According to DFT (r2SCAN), Zr2Mn3Si in P63/mmc has a volume of 16.2 A^3/atom.

According to DFT (r2SCAN), Pt2GaSn in P21/m has a G of 54.7 GPa, a Young's modulus of elasticity of 146 GPa, a Poisson coefficient of 0.33, a calculated density of 13.2 g/cm³, a bulk modulus under hydrostatic loading of 135 GPa and a universal elastic anisotropy (AU) of 1.3.

At the DFT (r2SCAN) level, Nd3CuSiS7 in P63 shows a volume of 21.7 A^3/atom.

At the DFT (r2SCAN) level, AgGaAl4 in P2/c shows an imaginary part of the dielectric constant due to interband transitions at 0.5 eV of 182, an imaginary part of the dielectric constant due to interband transitions at 0.75 eV of 110, an imaginary part of the dielectric constant due to interband transitions at 1 eV of 88, an imaginary part of the dielectric constant due to interband transitions at 1.25 eV of 71, an imaginary part of the dielectric constant due to interband transitions at 1.5 eV of 60 and an imaginary part of the dielectric constant due to interband transitions at 2 eV of 29.

At the r²SCAN+U+rVV10 level, CsCu2NiBr8 in C2/m shows a formation energy per atom of -0.61 eV/atom.

At the DFT (r2SCAN) level, GdCmV2O8 in I-4m2 shows an unsigned on-site spin magnetic moment (Gd, w/ SOC) of 6.85 μB, a magnitude of the Cm spin magnetic moment with spin-orbit coupling of 6.24 μB and a total spin magnetic moment with spin-orbit coupling of 0.14 μB per formula unit.

According to r²SCAN+rVV10, Cs2TeSe4 in C2/m has a second-order elastic constant C46 of -3.8 GPa.

At the r²SCAN+rVV10 level, C22H13ClN2 in P-1 shows a first-neighbor distance r(C–H) of 1.08 Å, a C–C nearest-neighbor distance of 1.21 Å, a first-neighbor distance r(C–N) of 1.32 Å and a first-neighbor distance r(C–Cl) of 1.74 Å.

At the r²SCAN+rVV10 level, Tl2Cu(SeO3)2 in C2/m shows a formation energy per atom of -0.85 eV/atom.

According to r²SCAN+rVV10, Ba2Te3O8 in C2/c has a volume of 24.2 A^3/atom.

At the r²SCAN shifted to the HSE06 gap+SOC level, SrBiBS4 in C2/m shows a theoretical absorption edge offset above Eg of 0.31 eV, a direct absorption onset at α = 10 μm⁻¹ of 2.73 eV, a direct-transition absorption coefficient α(589 nm) of 0.00 per μm and an ideal solar cell efficiency for a 0.5 μm thick absorber with direct absorption only of 12.7 %.

At the r²SCAN+rVV10 level, C16H10I2O2 in C2/c shows a theoretical SOC-corrected minimum direct gap of 2.27 eV.